| Formula | Case | Theory | Remark | Result |
|---|---|---|---|---|
| *MoCl₄ → *MoCl₃ + *Cl on Mo(110) predosed with hydrogen to 10.7 atoms nm⁻² | lateral cell area: 1.12 nm² | r2SCAN+rVV10//rev-vdW-DF2 | the same calculation in rev-vdW-DF2 missed its lab check on clean surfaces' barriers | apparent activation barrier, referenced to the gas-phase reactant -4.22 eV; E_TS(covered) − E_TS(clean), both relative to the gas phase 1.51 eV |
| *CH₃OH → *CH₂OH + *H on Ir(111) predosed with fluorine to 13.6 atoms nm⁻² | lateral cell area: 1.03 nm² | RPBE//rev-vdW-DF2 | any barrier to entering the layer is left out | apparent activation barrier, referenced to the gas-phase reactant 0.05 eV |
| the reaction Al(CH3)3* → Al(CH3)2* + CH3* on Al/Ni-terminated NiAl(110) precovered with 1.2 acac per nm² | 1.64 nm² cell, acac: acetylacetonate | RPBE//rev-vdW-DF2 | - | apparent activation barrier, referenced to the gas-phase reactant 0.30 eV |
| *SiH₄ → *SiH₃ + *H on Rh(111) predosed with chlorine to 7.0 atoms nm⁻² | lateral cell area: 1.01 nm² | rev-vdW-DF2 | this method missed its lab check on clean surfaces' barriers | apparent activation barrier, referenced to the gas-phase reactant -1.09 eV |
| the reaction SiH4* → SiH3* + H* on Ru(0001) precovered with 1.9 acac per nm² | 1.59 nm² cell, acac: acetylacetonate | RPBE//rev-vdW-DF2 | - | apparent activation barrier, referenced to the gas-phase reactant -1.52 eV |